DFT results

Ti₂NiP₂ (P2₁/m) was studied in PBEsol, where its volume equals 14 Å³/atom.
Li₂MgGeO₄ (Imma) was studied in r2SCAN, where its volume equals 9 Å³/atom.
Mn4CuBi4 (P-3m1) was studied in r2SCAN+rVV10, where its volume equals 22 Å³/atom.
IrZnGe (Pnma) was studied in r2SCAN, where its volume equals 15 Å³/atom.
Within r2SCAN, Fe₃IrP₂ (Pmc2₁) is found to have a volume of 12 Å³/atom.
La2Pd6Cu11 (R-3m) was studied in r2SCAN, where its volume equals 15 Å³/atom.
Within r2SCAN, NaCa₂Ru₂Si₂ (I4/mmm) is found to have a volume of 23 Å³/atom.
ZrCdZn (P6₃/mmc) was studied in r2SCAN, where its volume equals 19 Å³/atom.
Within r2SCAN, Ra₂MnReO₆ (P3̄m1) is found to have a volume of 15 Å³/atom.
Within HSEsol, Li₄BaMgTe₄ (P2/m) is found to have a volume of 27 Å³/atom.
Within PBE, V5Ga3 (I4/mcm) is found to have a volume of 14 Å³/atom.
BaCrIr₅P₂ (P4/mmm) was studied in r2SCAN, where its volume equals 17 Å³/atom.
Cs₂FeTiO₄ (Cmc2₁) was studied in r2SCAN+U, where its volume equals 20 Å³/atom.
NaScSe₂ (Pmmn) was studied in r2SCAN, where its volume equals 23 Å³/atom.
LaLuSc2O6 (P21/m) was studied in r2SCAN, where its volume equals 13 Å³/atom.
Within PBE, Ni₃B₄As₄ (P4̄3m) is found to have a volume of 12 Å³/atom.